PBE0-D3(BJ)//ωB97X-D3(BJ) gives an intermediate species in the vapor-phase ligand exchange of TaH2F3 with BH3 producing TaH3F2 and BH2F (spin singlet, original and newly formed bonds coexisting) (remark: not checked against measurements) a ΔH_298 with respect to the isolated reactants of -90.2 kJ mol⁻¹.
ωB97M-V/SMD//B3LYP-D4 with 12 explicit outer waters predicts that the neutral complex [Zr(C9H6NO)(OH)3(H2O)] in water (octahedral, singlet, ligand bound by 1 phenolic O and 1 ring N; ligand, in any protonation state: 8-hydroxyquinolinate) has a total IAO charge on the outer water molecules of -0.07 e.
DD-PBE0 on HSE06 geometries gives a N dopant on an O site adjacent to an Al dopant on a Ge site in α-quartz GeO2 (space group #152) (charge 0, spin 1, about C1 symmetry, nucleus: O with 1 Al at 1.71 Å and 1 Ge at 1.72 Å, 2.76 Å from the atom with the most spin) an isotropic hyperfine interaction with the oxygen-17 nucleus of -6.16 MHz, a ¹⁷O dipolar hyperfine coupling T (A∥ = a_iso + 2T) of -3.54 MHz, a ¹⁷O nuclear quadrupole coupling e²Qq/h of -5.96 MHz and a spin-up minus spin-down electron count in the atom's Voronoi cell of 0.038 electrons.
DFT (r2SCAN) predicts that Sn on Si's site next to a vacancy of Si in α-quartz SiO2 (space group P3221) (net spin 0 μB at charge 0 and 1 μB at charge -1) (remark: a lower electronic state was found; the same atoms are lower as another defect; one vibration describes it poorly; such values missed their lab check) has a Huang–Rhys factor S for relaxation in charge state 0 from the geometry of charge state -1 of 34, a ħω_eff, charge state q = 0, along the 0/-1 configuration coordinate of 45 meV, a Huang–Rhys factor S for relaxation in charge state -1 from the geometry of charge state 0 of 110 and a ħω_eff, charge state q = -1, along the 0/-1 configuration coordinate of 25 meV.